First-principles data

Formula	Space group	Case	Theory	Ionization potential (IP) [eV]
GeSiO4	P21/c	(001) surface, 9.3 Å film	LDA	7.46